DFT results

| compound | system | method | remark | WF [eV] |
|---|---|---|---|---|
| AgGaSeTe | sheet | GGA-PBEsol | doubtful | 4.8 |